Computed values

formula & space group & system & method & remark & result \\
\hline
trigonal NbSi4C5 & P3m1 & - & DFT (PBEsol) & - & N(E) within ~0.2 eV of E_F 0.236 states/eV per atom \\
hexagonal CuMg4As3 & P-6m2 & - & PBE+D3(BJ) & - & N(E) within ~0.2 eV of E_F 0.159 states/eV per atom \\
monoclinic NaW2S4 & P2/m & - & r2SCAN meta-GGA & - & N(E) within ~0.2 eV of E_F 0.565 states/eV per atom \\
cubic KSrNbTaO6 & F-43m & lattice fixed to that of KSrNbBiO6 & DFT (PBEsol) & - & N(E) within ~0.2 eV of E_F 0.205 states/eV per atom \\
rhombohedral Sb & R-3m & -2.25% equibiaxial strain in (10-10) & r2SCAN meta-GGA & doubtful: the k-mesh, or the interpolation on it, may be too coarse & N(E) within ~0.2 eV of E_F 0.101 states/eV per atom \\
orthorhombic RuCoPtNi & Pmmm & - & vdW-DF-cx & - & N(E) within ~0.2 eV of E_F 1.676 states/eV per atom; ⟨v_F⟩ 2.634 10⁵ m/s; spin polarization near E_F -11.72 %; largest atomic spin magnetic moment 1.275 μB \\
tetragonal Sr2ZrRuO6 & I4/m & under uniaxial strain of +1.2% in the [100] direction & AM05 & - & N(E) within ~0.2 eV of E_F 0.282 states/eV per atom; spin polarization near E_F -78.41 %; largest atomic spin magnetic moment 1.294 μB \\
AuInSe2 & P3m1 & - & DFT-LDA & - & N(E) within ~0.2 eV of E_F 0.189 states/eV per atom \\